Relaxed structures from a DFT study of As on Al's site near the interface of Al2O3 on cation-terminated In0.5Ga0.5As(001)

They can include metastable forms and reference structures, such as a clean host or a free molecule. Learned potentials proposed many of the starting structures, and made any amorphous part.

A periodic cell (Al58As48Ga28H2In28O98), relaxed in r2SCAN:
262
Lattice="11.849 0 0 0 11.7451 0 0.4268 0.5867 31.418" pbc="T T T"
In 0.494 0.041 0.049
Ga 9.224 3.075 0.242
Ga 2.727 3.206 0.313
In 6.239 0.052 0.354
In 11.43 6.613 0.376
Ga 3.03 9.127 0.737
Ga 9.01 9.237 0.684
As 4.452 4.692 1.472
As 7.622 7.374 1.625
As 7.715 1.736 1.691
As 10.357 4.667 1.76
As 1.644 7.47 1.784
As 10.531 10.733 1.837
As 1.721 1.562 1.857
As 4.524 10.595 1.919
In 5.975 3.224 3.061
In 0.15 3.153 3.167
Ga 8.911 6.03 3.237
Ga 3.176 6.058 3.151
In 6.098 8.908 3.171
Ga 9.071 0.305 3.256
In 0.119 9.092 3.263
Ga 3.085 0.249 3.371
As 1.772 4.621 4.63
As 10.34 7.548 4.646
As 7.674 10.48 4.616
As 4.506 1.752 4.695
As 10.362 1.796 4.728
As 7.554 4.592 4.693
As 4.42 7.579 4.677
As 1.725 10.496 4.775
In 6.085 0.211 6.116
Ga 3.106 3.19 6.15
In 0.143 6.106 6.093
Ga 9.013 9.044 6.125
In 0.101 0.274 6.167
Ga 8.969 3.2 6.182
In 6.018 6.119 6.158
Ga 3.084 9.039 6.195
As 1.719 1.743 7.624
As 7.63 1.704 7.638
As 4.431 4.659 7.644
As 10.368 4.673 7.606
As 1.7 7.576 7.628
As 7.627 7.609 7.613
As 4.454 10.536 7.621
As 10.351 10.524 7.615
Ga 9.002 0.248 9.097
Ga 3.08 0.267 9.081
In 6.04 3.194 9.103
In 11.951 3.202 9.097
Ga 3.063 6.125 9.093
Ga 9.01 6.15 9.068
In 6.031 9.07 9.105
In 11.945 9.062 9.087
As 1.681 10.559 10.543
As 4.426 1.742 10.569
As 10.36 1.724 10.575
As 1.674 4.707 10.568
As 7.644 4.699 10.551
As 4.43 7.582 10.568
As 10.36 7.591 10.578
As 7.627 10.543 10.573
In 6.065 0.314 12.037
Ga 3.045 3.239 11.994
Ga 9.008 3.24 12.016
Ga 3.024 9.06 11.975
Ga 8.978 9.055 12.022
In 11.955 0.266 12.072
In 6.06 6.153 12.064
In 11.953 6.154 12.101
As 4.402 10.533 13.378
As 1.664 1.843 13.487
As 7.641 1.834 13.505
As 4.421 4.678 13.485
As 10.314 10.513 13.497
As 10.365 4.658 13.567
As 7.654 7.615 13.569
As 1.68 7.672 13.561
Ga 3.078 0.31 14.766
Ga 9.006 0.323 14.91
Ga 3.073 6.15 14.942
In 6.002 9.168 14.909
In 5.971 3.224 15.012
In 11.955 3.245 15.126
Ga 8.996 6.092 15.057
In 11.816 9.038 15.061
As 1.596 10.755 16.222
As 7.463 10.806 16.332
As 4.489 1.528 16.358
As 4.517 7.6 16.398
As 10.37 1.624 16.522
As 7.621 4.595 16.541
As 1.776 4.768 16.504
As 10.34 7.501 16.66
Ga 2.9 9.096 17.397
Ga 8.742 9.167 17.552
Ga 3.085 2.987 17.669
In 6.411 6.486 17.866
Ga 8.871 2.895 18.002
In 0.426 0.54 18.064
O 1.525 8.041 18.142
In 0.386 6.268 18.242
In 6.086 0.46 18.289
O 7.381 8.202 18.464
O 1.633 2.181 18.605
O 7.822 1.598 18.947
O 4.369 3.399 18.995
H 9.643 3.78 19.014
O 2.804 10.099 19.067
O 8.741 10.223 19.181
O 3.642 6.17 19.416
Al 1.324 9.063 19.544
O 4.367 0.773 19.625
O 0.738 4.719 19.691
O 5.722 10.283 19.701
Al 4.707 4.89 19.835
Al 7.227 9.36 19.816
O 11.472 9.411 19.802
O 6.278 5.77 19.909
O 11.654 11.845 20.004
Al 1.14 3.052 20.063
Al 4.045 10.851 20.132
Al 10.198 10.724 20.165
O 11.729 7.027 20.398
Al 4.355 2.334 20.604
Al 8.009 1.606 20.756
O 11.442 2.624 20.797
Al 3.166 6.921 20.862
O 2.259 8.388 20.893
O 6.272 2.376 20.962
O 9.566 0.575 21.142
O 2.598 3.046 21.079
Al 0.473 5.612 21.185
O 7.296 8.271 21.262
Al 10.989 8.377 21.313
Al 6.365 6.757 21.409
O 8.581 3.219 21.516
O 4.736 4.179 21.472
O 9.636 9.627 21.489
Al 11.403 0.986 21.665
O 2.162 5.767 21.795
O 4.68 7.174 21.849
O 3.203 10.69 21.774
O 7.305 12.054 21.884
Al 10.312 3.421 21.994
Al 6.787 3.831 21.996
O 4.296 1.299 22.172
O 11.059 5.001 22.251
O 1.255 0.98 22.351
Al 3.051 4.262 22.404
Al 2.125 9.34 22.4
O 9.926 7.411 22.515
O 0.323 9.113 22.463
Al 5.979 1.257 22.601
O 6.946 5.567 22.611
Al 8.568 8.615 22.577
Al 2.874 0.428 22.797
Al 8.906 11.587 22.783
O 10.785 11.528 23.149
O 11.058 2.312 23.185
O 6.527 2.858 23.434
Al 4.127 6.958 23.532
O 1.692 3.776 23.634
Al 10.421 6.076 23.633
O 2.891 8.212 23.575
O 3.946 5.192 23.688
O 8.381 10.089 23.651
Al 1.08 2.081 23.791
Al 11.754 10.241 23.79
O 8.788 1.255 23.913
O 7.623 7.776 23.965
O 1.726 10.43 23.974
O 9.08 4.851 24.057
Al 7.723 6.053 24.247
O 6.145 0.585 24.326
O 2.797 1.363 24.332
O 12.075 6.314 24.385
Al 7.327 1.876 24.629
Al 10.37 1.49 24.774
Al 1.307 5.002 24.874
O 4.975 7.012 25.033
Al 2.368 9.143 25.017
Al 7.755 9.202 25.06
O 12.14 1.309 25.175
O 9.841 6.998 25.2
O 11.071 9.431 25.201
Al 4.323 5.159 25.461
O 6.1 9.704 25.462
Al 11.558 7.649 25.637
O 10.3 3.078 25.682
Al 8.811 4.018 25.753
Al 5.884 11.401 25.779
Al 3.596 1.714 25.867
O 4.444 3.316 25.93
O 2.662 5.587 25.86
O 7.731 5.547 26.014
O 7.798 2.59 26.124
O 1.346 8.236 26.112
O 9.718 12.079 26.145
O 3.59 9.303 26.158
Al 5.1 8.347 26.284
O 0.793 4.181 26.355
O 4.515 12.106 26.53
O 8.674 9.495 26.557
Al 10.331 10.382 26.655
Al 9.488 6.379 26.842
Al 0.691 1.06 26.851
O 6.655 7.718 26.974
O 2.322 1.64 27.141
O 5.03 5.458 27.06
O 11.241 6.672 27.121
O 12.049 11.164 27.106
O 6.9 12.035 27.115
Al 11.182 3.61 27.189
Al 8.496 1.068 27.318
O 9.559 4.612 27.462
Al 2.123 4.936 27.454
Al 2.508 8.224 27.55
Al 4.971 3.801 27.711
Al 6.535 6.089 27.708
O 11.453 1.998 27.91
O 4.238 8 27.978
Al 7.81 8.683 27.962
O 1.871 6.587 28.226
O 8.839 7.182 28.231
O 10.888 9.276 28.174
Al 5.428 0.55 28.309
O 3.191 3.895 28.341
O 6.766 4.408 28.368
O 4.94 2.23 28.451
O 8.937 2.332 28.63
Al 12.049 6.234 28.581
O 12.097 4.461 28.7
O 1.899 9.568 28.693
O 6.425 9.723 28.673
Al 12.138 10.394 28.672
O 9.175 11.713 28.678
Al 3.114 2.008 28.766
Al 8.386 3.968 28.819
O 3.772 11.931 29.076
Al 10.417 1.267 29.227
Al 5.315 8.457 29.269
Al 10.072 8.281 29.431
O 6.248 6.931 29.478
O 8.593 9.206 29.509
Al 7.832 10.822 29.584
Al 3.103 10.461 29.66
O 6.541 12.114 29.732
O 11.649 11.714 29.78
O 1.747 2.055 29.923
O 11.14 6.86 29.859
Al 0.68 3.454 30.114
O 4.241 9.28 30.43
O 8.513 4.619 30.485
O 10.91 2.638 30.587
H 4.16 3.093 30.756
O 10.674 8.874 31.097
O 1.536 4.526 31.199
O 2.257 10.778 31.176
In 6.981 6.129 31.263
O 8.161 10.944 31.362

A periodic cell (Al115As97Ga56H4In56O196, charge +2), relaxed in HSE06:
524
Lattice="11.849 11.7451 0 -11.849 11.7451 0 0.4268 0.5867 31.418" pbc="T T T"
In -5.332 5.64 0.041
Ga -2.77 3.129 0.097
In -11.351 11.84 0.112
In -5.408 17.458 0.138
O -4.031 10.584 0.163
O 7.872 10.603 0.152
In 0.537 11.844 0.165
Ga -2.746 14.881 0.18
Ga 2.675 3.267 0.256
In -0.48 6.664 0.313
Ga 2.707 15.079 0.278
In -0.427 18.365 0.273
In -5.756 11.816 0.485
In 6.135 11.81 0.486
Ga -8.929 9.166 0.858
Ga 2.938 9.176 0.896
Ga -2.911 9.288 0.884
Ga 8.978 9.285 0.855
As 4.412 16.501 1.543
As 4.37 4.723 1.556
As -1.592 4.717 1.663
As -4.204 13.534 1.69
As 7.652 13.553 1.677
As -1.558 16.47 1.688
As -4.317 7.455 1.779
As 1.547 7.473 1.834
As -4.291 19.23 1.803
As 1.548 19.213 1.83
As -1.304 10.779 1.9
As 10.559 10.774 1.9
As -10.158 13.405 1.863
As 1.728 13.437 1.869
As -7.428 10.622 2.039
As 4.448 10.636 2.051
In 0.054 3.229 3.124
In -5.909 15.013 3.107
In 5.944 15.015 3.098
Ga 3.094 6.085 3.219
Ga 9.033 12.113 3.245
In 0.07 14.968 3.151
Ga 3.111 17.836 3.209
Ga -2.946 6.07 3.273
In -5.839 8.965 3.302
In 6.019 8.976 3.326
In 0.096 9.118 3.329
Ga -2.82 12.108 3.262
Ga -2.938 17.82 3.287
In 0.096 20.857 3.326
Ga -8.836 12.091 3.434
Ga 3.033 12.096 3.443
As 1.691 4.627 4.649
As -4.203 10.531 4.645
As -1.521 1.849 4.72
As -4.312 4.625 4.711
As -7.5 7.599 4.744
As -1.533 7.58 4.689
As 4.348 7.595 4.744
As 7.657 10.543 4.652
As -7.371 13.549 4.737
As -1.521 13.591 4.729
As 4.489 13.558 4.744
As -4.312 16.37 4.712
As 1.707 16.382 4.652
As -1.526 19.326 4.699
As -10.157 10.536 4.812
As 1.694 10.544 4.809
In 0.11 6.129 6.125
In -5.797 11.994 6.142
In 6.058 11.998 6.148
In 0.118 17.874 6.13
In 0.053 0.316 6.163
Ga -2.907 3.227 6.206
Ga 3.051 3.221 6.181
In -5.856 6.139 6.172
In 5.99 6.139 6.177
Ga -2.874 9.073 6.156
Ga 3.042 9.08 6.25
Ga 8.979 9.079 6.161
In 0.056 12.06 6.172
Ga -2.908 14.974 6.211
Ga 3.059 14.97 6.186
Ga -8.807 9.08 6.252
As 1.681 1.748 7.634
As -1.503 4.693 7.625
As -4.254 7.621 7.624
As 7.595 7.623 7.624
As -7.407 10.563 7.645
As -1.521 10.554 7.62
As 4.443 10.564 7.643
As 10.332 10.558 7.622
As 1.685 13.497 7.636
As -1.5 16.44 7.626
As 4.404 4.681 7.651
As 1.663 7.592 7.654
As -4.244 13.466 7.654
As 7.61 13.469 7.658
As 4.41 16.431 7.653
As 1.666 19.338 7.658
In 0.077 3.21 9.099
Ga 3.044 6.138 9.11
Ga -2.867 6.16 9.082
In -5.841 9.079 9.112
In 0.06 9.081 9.089
In 6.01 9.081 9.114
Ga -8.798 12.024 9.096
Ga -2.871 12.003 9.113
Ga 3.054 12.025 9.095
Ga 8.981 12.005 9.116
In -5.841 14.953 9.101
In 0.08 14.957 9.1
In 6.012 14.957 9.1
Ga -2.866 17.908 9.083
Ga 3.048 17.885 9.111
In 0.062 20.829 9.09
As -10.189 10.553 10.544
As 1.661 10.553 10.54
As -4.23 16.44 10.547
As -4.228 4.694 10.55
As 1.66 4.696 10.565
As -1.507 7.601 10.574
As 4.426 7.585 10.571
As -4.237 10.532 10.575
As 7.616 10.534 10.577
As -7.438 13.493 10.565
As -1.497 13.473 10.573
As 4.415 13.496 10.563
As 10.352 13.473 10.578
As 1.664 16.442 10.564
As -1.505 19.349 10.575
As 4.425 19.331 10.572
Ga -2.857 3.233 12.009
Ga 3.031 3.228 11.997
Ga -2.89 9.041 12.03
Ga 3.008 9.049 11.966
Ga 8.966 9.047 12.034
In -5.804 12.048 12.012
In 6.053 12.058 12.01
Ga -2.857 14.978 12.003
Ga 3.037 14.976 11.995
Ga 3.007 20.794 11.969
In -5.8 6.15 12.056
In 0.09 6.152 12.068
In 6.051 6.15 12.058
In 0.091 12.004 12.054
In 11.939 12.004 12.061
In 0.097 17.902 12.066
As 4.406 10.522 13.344
As -7.45 10.515 13.352
As 1.656 1.812 13.48
As -1.484 4.652 13.532
As 4.422 4.663 13.471
As 1.667 7.645 13.537
As -1.535 10.502 13.482
As 10.319 10.501 13.496
As -4.221 13.551 13.473
As 1.662 13.556 13.473
As 7.63 13.555 13.484
As -1.477 16.398 13.523
As 4.424 16.409 13.474
As 1.669 19.39 13.543
As -4.202 7.584 13.571
As -4.193 19.329 13.571
Ga 3.083 12.017 14.746
Ga -8.774 12.013 14.752
Ga 3.054 6.117 14.916
In -5.867 9.139 14.873
In 5.997 9.156 14.862
Ga -2.865 12.039 14.882
Ga 8.996 12.048 14.893
Ga 3.065 17.87 14.923
Ga -2.838 6.058 15.047
In -0.039 9.008 15.019
In -5.872 14.943 14.97
In 5.983 14.956 14.981
Ga -2.815 17.809 15.044
In -0.03 20.753 15.037
In 0.091 3.229 15.072
In 0.094 14.971 15.06
As -10.248 10.704 16.217
As 1.601 10.7 16.193
As 4.507 7.581 16.339
As -4.413 10.773 16.295
As 7.457 10.768 16.306
As -7.331 13.231 16.312
As 4.52 13.239 16.314
As 4.507 19.312 16.368
As 1.76 4.715 16.473
As -1.466 13.351 16.459
As 10.38 13.359 16.481
As -4.191 16.276 16.493
As 7.644 16.289 16.523
As 1.778 16.438 16.465
As -1.481 7.469 16.634
As -1.445 19.187 16.655
Ga 2.903 9.052 17.382
Ga 2.901 20.791 17.398
Ga -3.113 9.12 17.479
Ga 8.779 9.11 17.472
Ga -8.777 14.659 17.601
Ga 3.09 14.66 17.629
In -5.412 18.207 17.705
In -5.432 6.448 17.784
In 0.425 0.515 17.995
In 0.435 12.264 17.964
Ga -2.957 14.57 17.976
Ga 8.881 14.579 17.999
In 0.412 6.219 18.218
O 1.552 7.986 18.153
In 6.095 12.177 18.247
In 0.502 17.924 18.246
O 1.538 19.732 18.158
In -5.766 12.15 18.261
O -4.477 8.166 18.384
O 7.389 8.164 18.371
O 1.644 2.127 18.582
O 1.642 13.869 18.587
O -3.966 13.224 18.889
O 7.864 13.243 18.923
O -7.491 15.049 18.921
O 4.356 15.081 18.948
H -2.21 3.721 19.028
H -2.199 15.452 19.011
O -9.005 9.998 19.085
O 2.836 10.034 19.061
O -3.088 10.154 19.112
O 8.794 10.151 19.115
O 3.531 6.03 19.396
Al 1.365 9.019 19.544
O 3.398 17.766 19.523
O -7.518 12.437 19.576
O 4.374 12.454 19.59
Al 1.392 20.72 19.585
O 0.726 4.64 19.686
Al 4.681 4.808 19.721
Al 7.246 9.332 19.702
O 5.744 10.247 19.672
O -6.099 10.264 19.688
O 0.741 16.365 19.735
O -5.651 17.523 19.728
Al -4.617 9.297 19.751
O -0.331 9.343 19.811
Al 4.607 16.586 19.79
O 6.092 17.581 19.782
O -0.149 11.751 19.894
O 11.672 11.79 19.925
O -0.294 21.106 19.861
Al 1.18 2.987 20.043
Al -1.632 10.629 20.086
Al 10.234 10.659 20.112
Al -7.792 10.785 20.135
Al 4.064 10.798 20.119
Al 1.192 14.707 20.067
O -0.099 6.965 20.402
Al -7.461 13.981 20.543
O -0.035 18.716 20.476
Al 4.416 13.997 20.569
Al -3.775 13.183 20.698
Al 8.054 13.219 20.74
O -0.335 2.519 20.823
Al 3.118 6.836 20.819
O -5.541 13.869 20.831
O 2.279 8.334 20.901
O 6.317 13.941 20.902
O -0.327 14.228 20.854
Al 3.14 18.569 20.998
O 2.295 20.07 20.96
O 2.644 2.995 21.069
O 7.28 8.22 21.148
O -2.209 12.222 21.078
O 9.614 12.238 21.112
O 2.64 14.688 21.088
Al 0.455 5.533 21.16
Al 6.29 6.746 21.198
O -4.607 8.205 21.187
Al 0.515 17.264 21.206
Al -5.607 6.71 21.348
Al -0.819 8.341 21.305
O -6.966 15.772 21.318
Al -0.778 20.108 21.331
O -2.22 9.551 21.405
O 4.802 15.768 21.376
O -2.199 21.318 21.425
O -3.245 14.827 21.457
O 8.609 14.838 21.494
Al -0.346 12.536 21.55
Al 11.458 12.598 21.613
O 2.144 5.704 21.817
O 4.649 7.086 21.78
O -8.64 10.64 21.797
O 3.208 10.635 21.779
Al -5.128 15.355 21.788
Al -1.514 3.293 21.936
O -4.428 11.917 21.898
O 7.392 11.911 21.914
Al -1.509 15.008 21.948
Al 6.758 15.427 21.901
O 2.158 17.413 21.984
O 4.597 18.685 21.982
O -7.51 12.948 22.145
O -0.84 4.918 22.204
O 4.352 12.943 22.164
O -0.839 16.651 22.19
O -4.862 17.184 22.295
O 6.986 17.179 22.338
Al 3.026 4.18 22.394
Al 2.164 9.271 22.424
O -10.573 12.69 22.375
O 1.283 12.684 22.381
Al 3.124 15.84 22.428
Al -3.297 20.305 22.424
O -1.891 7.395 22.485
Al -3.308 8.541 22.485
O 0.365 9.051 22.483
Al -5.824 12.802 22.545
O -1.945 19.139 22.45
Al 2.19 21.012 22.469
Al 6.035 12.834 22.593
O 0.371 20.773 22.557
Al -2.797 11.454 22.758
Al 9.018 11.46 22.786
Al -8.947 12.138 22.807
Al 2.914 12.13 22.804
O 10.895 11.421 23.02
O -0.916 11.45 22.993
O -0.816 2.332 23.256
O -0.804 14.168 23.344
O -5.269 14.435 23.266
O 6.579 14.43 23.347
Al -1.468 17.783 23.413
O 4.115 5.038 23.516
Al -1.486 6.017 23.486
Al 4.055 6.819 23.465
O 1.639 3.78 23.608
O 2.882 8.112 23.59
O 8.508 9.864 23.648
O 1.661 15.5 23.602
O 2.934 19.875 23.626
O -3.241 9.949 23.654
O 4.197 16.526 23.69
Al 1.065 2.075 23.782
O -4.213 7.682 23.82
Al -0.013 10.203 23.786
Al 1.071 13.821 23.784
Al 3.855 18.334 23.79
O -4.365 19.265 23.768
Al -0.008 21.968 23.829
O -2.909 12.864 23.926
Al -4.472 5.97 24.01
O 8.883 12.851 23.958
As -4.415 17.575 23.953
O 1.803 10.315 24.05
O -2.87 16.903 24.073
O 1.813 22.087 24.071
O -2.825 5.164 24.23
O -5.6 12.206 24.315
O -9.031 13.082 24.337
O 6.218 12.194 24.367
O 2.834 13.037 24.354
O -0.075 18.095 24.445
O -0.021 6.314 24.477
Al -4.425 13.518 24.456
Al 7.385 13.505 24.582
Al 1.262 16.868 24.703
Al 1.228 5.035 24.839
O 5.291 18.571 24.76
O 5.041 6.984 24.858
Al -1.473 13.385 24.904
Al 10.336 13.425 24.911
O -5.298 16.714 25.045
Al -3.654 8.937 25.078
Al 2.413 8.979 25.088
Al 2.438 20.737 25.089
O 0.266 1.456 25.227
Al 8.178 8.968 25.159
O -0.771 9.528 25.218
O 0.292 13.172 25.24
Al 5.081 16.465 25.239
O 6.847 16.561 25.23
O 2.672 17.734 25.236
O -0.83 21.287 25.24
Al 4.58 5.046 25.282
O 6.383 9.547 25.421
O -5.475 9.569 25.388
O 2.744 5.627 25.48
O -2.467 19.295 25.493
O -2.346 7.559 25.551
Al -3.292 4.146 25.723
Al -0.421 7.725 25.711
Al -0.405 19.526 25.696
O -1.617 3.339 25.813
Al -5.756 11.265 25.81
Al -6.432 8.181 25.901
Al 6.118 11.257 25.868
Al 3.744 13.249 25.874
Al -8.15 13.338 25.87
O -7.366 14.994 25.936
Al 5.338 8.256 26.042
O -4.047 14.144 25.979
O 7.849 14.266 26.038
O 4.652 14.824 25.96
O -1.491 15.07 25.953
O 1.283 8.235 26.189
O 1.268 20.073 26.195
O 3.751 20.538 26.224
O 3.685 8.896 26.277
O -2.056 12.22 26.324
O 9.777 12.252 26.298
O 1.142 16.059 26.283
O 0.949 4.275 26.419
O -7.226 11.931 26.478
O 4.62 11.851 26.538
Al -3.075 15.418 26.557
O -3.215 9.705 26.657
O 8.627 9.722 26.713
Al -1.506 10.452 26.663
Al 10.324 10.531 26.719
Al 0.756 1.08 26.842
Al 0.823 12.729 26.824
O 4.558 17.138 26.909
Al 2.68 16.892 27.02
O -0.745 18.349 27.036
Al -2.511 18.465 27.043
O 4.533 5.461 27.081
O -0.718 6.588 27.098
Al -2.483 6.691 27.079
O -5.26 7.508 27.091
O 6.562 7.519 27.145
O 0.312 11.128 27.058
O -9.442 13.275 27.123
O 2.44 13.259 27.116
Al -0.185 15.337 27.144
O 0.275 22.941 27.067
Al -0.516 3.659 27.18
Al 2.534 5.059 27.197
O -4.873 11.972 27.239
O 6.988 12.066 27.223
O -3.113 5.073 27.262
O -3.28 16.935 27.338
Al -3.392 12.919 27.387
Al 8.489 13.062 27.385
Al 2.594 8.11 27.63
Al 2.632 19.866 27.596
Al 4.877 15.432 27.733
Al -7.015 15.489 27.734
O -0.296 2.055 27.907
O -0.196 13.743 27.902
Al -4.21 8.906 28.02
O 1.92 18.229 27.956
O 1.893 6.477 28.084
Al 7.64 8.886 28.064
Al 5.621 18.107 28.137
Al 5.578 6.402 28.227
O -1.005 9.454 28.194
O -3.263 14.633 28.2
O 3.128 15.584 28.213
O -0.996 21.215 28.216
O 3.098 3.811 28.319
Al -6.416 12.15 28.339
O 4.174 7.656 28.434
O 6.064 9.763 28.434
Al 5.443 12.133 28.365
O -6.919 13.878 28.385
Al 0.261 17.976 28.424
O 4.18 19.318 28.411
Al 0.221 6.216 28.512
O -3.006 7.52 28.484
O -5.785 9.72 28.47
O 4.931 13.861 28.469
O 8.748 14.461 28.508
O 6.268 16.394 28.477
O -2.976 19.268 28.471
Al 0.407 10.367 28.618
O -5.66 16.427 28.624
Al 0.407 22.163 28.615
O 1.983 9.521 28.727
Al 8.001 16.001 28.733
O -0.011 16.239 28.681
O 2.002 21.293 28.679
O -0.14 4.503 28.765
Al -8.751 13.708 28.765
Al 3.107 13.722 28.768
O 9.26 12.104 28.862
Al -3.959 16.12 28.88
O -2.616 12.312 28.966
O -8.097 11.924 29.125
O 3.726 11.919 29.14
Al -1.053 13.048 29.317
Al 10.652 13.088 29.286
Al -6.642 8.568 29.443
O -3.346 9.643 29.434
Al -1.865 8.52 29.463
Al 5.213 8.641 29.459
O 8.457 9.557 29.522
Al -1.843 20.253 29.467
O -0.444 7.225 29.717
O -0.412 18.928 29.675
O -5.664 7.119 29.769
O 6.181 7.189 29.819
Al -8.784 10.497 29.759
Al 3.044 10.502 29.789
Al 8.089 11.209 29.812
Al -3.767 11.253 29.829
O -0.007 11.677 29.772
O -5.322 12.114 29.838
O -0.051 23.475 29.753
O 1.72 2.1 29.927
O 6.526 12.057 29.856
O 1.723 13.87 29.924
Al 0.641 3.511 30.06
Al 0.68 15.297 30.071
O -3.538 4.763 30.453
O -0.948 14.436 30.538
O -3.544 16.503 30.548
O -0.957 2.646 30.592
O -7.652 9.393 30.589
O 4.212 9.437 30.619
H -7.691 14.918 30.733
H 4.131 14.981 30.7
O 1.513 4.605 31.095
O 1.523 16.398 31.113
O -1.442 8.844 31.188
O -9.67 10.795 31.24
O -1.399 20.549 31.187
O 2.179 10.792 31.285
